First-principles data

[PBEsol] AgGaSO (P1), P1 order with 55% unlike pairs (remark: doubtful: a label or description may not fit the structure that was computed): E_onset (α = 10 μm⁻¹) = 2.477 eV, power reflection coefficient at 589 nm = 23.42 %, refractive index n (λ = 589 nm) = 2.856, optical extinction coefficient at a wavelength of 589 nm = 0.225, refractive index n (λ = 193 nm) = 2.212, optical extinction coefficient at a wavelength of 193 nm = 1.520
[r²SCAN50] AuAlS2 (R3m): E_onset (α = 10 μm⁻¹) = 5.517 eV, power reflection coefficient at 589 nm = 18.05 %, refractive index n (λ = 589 nm) = 2.477, optical extinction coefficient at a wavelength of 589 nm = 0.000, refractive index n (λ = 193 nm) = 3.515, optical extinction coefficient at a wavelength of 193 nm = 1.655